Task: estimate the r2SCAN-D4//ωB97X-D3(BJ) result for the gas-phase ion-pair formation e⁻ + InMe2(OCH2CF3) → InMe(OCH2CF3)⁺ + CH3⁻ + e⁻ (remark: not checked against measurements).
Answer: thermochemical reaction threshold ΔE(0 K) 9.15 eV

Q: What does ωB97M-V//ωB97X-D3(BJ) give for the loss of F⁻ from LuF2 on gas-phase electron attachment to leave neutral LuF (remark: not checked against measurements)?
A: The thermochemical reaction threshold ΔE(0 K) is 2.31 eV.

Task: estimate the ωB97M-V//ωB97X-D3(BJ) result for dissociative ionization of gas-phase CF2I2 by electron impact to give CFI2⁺ + F + 2e⁻.
Answer: thermochemical reaction threshold ΔE(0 K) 12.43 eV

Q: What does B2GP-PLYP-D3(BJ)//ωB97X-D3(BJ) give for dissociative electron attachment to gas-phase InCl(OH2) giving In(OH2)⁻ (a weakly bound complex of fragments) + Cl (remark: not checked against measurements)?
A: The thermochemical reaction threshold ΔE(0 K) is 4.18 eV.

Task: estimate the B2GP-PLYP-D3(BJ)//ωB97X-D3(BJ) result for the gas-phase ion-pair formation e⁻ + Hf(NEtMe)4 → Hf(NEtMe)3⁺ (rearranged) + NEtMe⁻ + e⁻ (remark: not checked against measurements).
Answer: thermochemical reaction threshold ΔE(0 K) 8.38 eV

Q: What does B2GP-PLYP-D3(BJ)//ωB97X-D3(BJ) give for the gas-phase ion-pair formation e⁻ + Ga(NEt2)3 → Ga(NEt2)2⁻ + NEt2⁺ (rearranged) + e⁻ (remark: not checked against measurements)?
A: The thermochemical reaction threshold ΔE(0 K) is 6.76 eV.

Q: What does ωB97M-V//ωB97X-D3(BJ) give for F atom elimination from GeFBr2 upon gas-phase electron capture to leave the GeBr2⁻ anion (remark: not checked against measurements)?
A: The thermochemical reaction threshold ΔE(0 K) is 1.61 eV.

Task: estimate the B2GP-PLYP-D3(BJ)//ωB97X-D3(BJ) result for electron-impact ion-pair formation from gas-phase GaCl2I giving GaCl2⁺ and I⁻ (remark: not checked against measurements).
Answer: thermochemical reaction threshold ΔE(0 K) 8.14 eV

Task: estimate the ωB97M-V//ωB97X-D3(BJ) result for the dipolar dissociation (DD) channel e⁻ + RuCl(NH2) → [NH2]⁻ + [RuCl]⁺ + e⁻ (gas phase) (remark: not checked against measurements).
Answer: thermochemical reaction threshold ΔE(0 K) 10.54 eV

Q: What does PBE0-D3(BJ)//ωB97X-D3(BJ) give for the gas-phase dissociative electron attachment e⁻ + AlMe(hfac) → Al(hfac) + CH3⁻ (hfac: hexafluoroacetylacetonato) (remark: not checked against measurements)?
A: The thermochemical reaction threshold ΔE(0 K) is 3.14 eV.

Q: What does B2GP-PLYP-D3(BJ)//ωB97X-D3(BJ) give for the gas-phase dissociative electron attachment e⁻ + RuCpEt → RuEt + Cp⁻ (remark: not checked against measurements; a species has a lower, rearranged form)?
A: The thermochemical reaction threshold ΔE(0 K) is 2.70 eV.

Task: estimate the CCSD(T)//ωB97X-D3(BJ) result for the loss of Cl⁻ from HfFCl on gas-phase electron attachment to leave neutral HfF (remark: not checked against measurements; spin-contaminated).
Answer: thermochemical reaction threshold ΔE(0 K) 1.45 eV

Q: What does ωB97M-V//ωB97X-D3(BJ) give for the gas-phase ion-pair formation e⁻ + SiH3(iBu) → SiH3⁻ + iBu⁺ (rearranged) + e⁻ (remark: not checked against measurements)?
A: The thermochemical reaction threshold ΔE(0 K) is 8.57 eV.

Task: estimate the r2SCAN-D4//ωB97X-D3(BJ) result for the gas-phase ion-pair formation e⁻ + SnCl3(NHtBu) → SnCl3⁻ + NHtBu⁺ (rearranged) + e⁻ (remark: not checked against measurements).
Answer: thermochemical reaction threshold ΔE(0 K) 3.65 eV

Task: estimate the B2GP-PLYP-D3(BJ)//ωB97X-D3(BJ) result for the gas-phase ion-pair formation e⁻ + N2F4 → NF2⁺ + NF2⁻ + e⁻ (parent molecule: tetrafluorohydrazine) (remark: not checked against measurements).
Answer: thermochemical reaction threshold ΔE(0 K) 11.28 eV

Q: What does r2SCAN-D4//ωB97X-D3(BJ) give for the gas-phase dissociative electron attachment e⁻ + InH2(NMe2) → InH(NMe2) + H⁻ (remark: not checked against measurements)?
A: The thermochemical reaction threshold ΔE(0 K) is 2.25 eV.

Task: estimate the ωB97M-V//ωB97X-D3(BJ) result for the gas-phase dissociative electron attachment e⁻ + Ge(CH2SiMe3)Cl3 → GeCl3 + CH2SiMe3⁻ (remark: not checked against measurements).
Answer: thermochemical reaction threshold ΔE(0 K) 2.56 eV

Task: estimate the r2SCAN-D4//ωB97X-D3(BJ) result for the gas-phase dissociative electron attachment e⁻ + B(allyl)Me2 → B(allyl)Me + CH3⁻ (remark: not checked against measurements).
Answer: thermochemical reaction threshold ΔE(0 K) 3.37 eV

Q: What does PBE0-D3(BJ)//ωB97X-D3(BJ) give for dissociative ionization of gas-phase GaClBr2 by electron impact to give GaClBr⁺ + Br + 2e⁻ (remark: not checked against measurements)?
A: The thermochemical reaction threshold ΔE(0 K) is 11.49 eV.

Task: estimate the PBE0-D3(BJ)//ωB97X-D3(BJ) result for the gas-phase ion-pair formation e⁻ + Nb(NtBu)(OH) → Nb(NtBu)⁺ + OH⁻ + e⁻ (remark: not checked against measurements; a ground state's spin is unsure).
Answer: thermochemical reaction threshold ΔE(0 K) 9.54 eV

Q: What does ωB97M-V//ωB97X-D3(BJ) give for the gas-phase dissociative electron attachment e⁻ + In(MeCp)Me → InMe + MeCp⁻ (remark: not checked against measurements)?
A: The thermochemical reaction threshold ΔE(0 K) is -0.52 eV.

Q: What does ωB97M-V//ωB97X-D3(BJ) give for the gas-phase ion-pair formation e⁻ + SbBr2 → SbBr⁺ + Br⁻ + e⁻ (remark: not checked against measurements)?
A: The thermochemical reaction threshold ΔE(0 K) is 7.57 eV.

Q: What does ωB97M-V//ωB97X-D3(BJ) give for dissociative ionization of gas-phase CF2I2 by electron impact to give CF2I⁺ + I + 2e⁻?
A: The thermochemical reaction threshold ΔE(0 K) is 9.99 eV.

Q: What does PBE0-D3(BJ)//ωB97X-D3(BJ) give for the gas-phase ion-pair formation e⁻ + Si(iPr)F2 → Si(iPr)F⁺ + F⁻ + e⁻ (remark: not checked against measurements)?
A: The thermochemical reaction threshold ΔE(0 K) is 10.10 eV.